HSE06 hybrid DFT predicts that a Si atom (bonded to 2 O at 1.74 to 1.96 Å, 2 C at 1.93 to 1.99 Å and 1 Si at 2.38 Å; 1.7 Å from the defect's centre; 0.5 Å into the 4H-SiC from the interface) at a C vacancy (charge 0; 0.8 Å into the 4H-SiC from the interface) in a stack of SiO2 layer on the 4H-SiC(11-20) surface (remark: one small model of the interface; atoms move off their sites) has an IAO-derived net atomic charge q(Si) in the ground state of 1.02 e.